Hg2Zn3S2Te3 [R3m], under biaxial strain of -0.5% in the (10-10) plane / DFT (PBEsol) (remark: without LO-TO splitting) / highest-frequency Γ mode without LO–TO splitting: 315 cm-1
CaPtCu2 [R3m] / r2SCAN meta-GGA (remark: without LO-TO splitting) / highest-frequency Γ mode without LO–TO splitting: 241 cm-1